* Li2RuRh3Ga2 intermetallic (space group No. 224): r2SCAN maximum on-site magnetic moment 0.81 μ_B, saturation magnetization 0.15 T, absolute value of the spin polarization at EF 43 %, magnetic energy difference ΔE = E_other − EFM (lowest-energy other order) 19 meV per magnetic atom
* Ir3TeBr7 (space group Cm): r2SCAN+rVV10 calculated density 7.25 g/cm3, energy above the convex hull of competing phases 25 meV atom⁻¹, E_coh per atom 3.59 eV per atom
* GaCr3O6 (space group R3): PBE volume 9.9 Å3/atom
* Ba3MnRu2O9 (barium manganese ruthenium oxide) (space group No. 164): r2SCAN+U maximum on-site magnetic moment 4.10 μ_B, saturation magnetization 0.00 T
* KAuSb (potassium gold antimonide) (space group No. 12), nonmagnetic calculation: r2SCAN computed smallest direct gap 1.20 eV
* MgPt intermetallic (space group No. 198): PBE volume 16.5 Å3/atom
* Li2CuBN2 (space group No. 12): r2SCAN+rVV10 volume 9.5 Å3/atom
* Ni5Al6Si4 (nickel aluminum silicide) (space group No. 139): r2SCAN E_form -0.47 eV per atom
* AcPd2Bi intermetallic (space group No. 225): r2SCAN width of the central 80% of the occupied Pd d states 2.24 eV
* Rb2CuP (rubidium copper phosphide) (space group No. 63), gap: HSE06, wavelength: 589, thickness: 500: r2SCAN+rVV10 with independent particles and HSE06's gap ε∞ (IPA) 5.76
* TlAlSi2S6 (space group No. 140): r2SCAN+rVV10 calculated density 3.09 g/cm3, energy above the convex hull of competing phases -2 meV atom⁻¹, E_coh per atom 4.29 eV per atom
* Li2B4O7 (space group No. 5): r2SCAN magnetic moment 0.00 Bohr magnetons per atom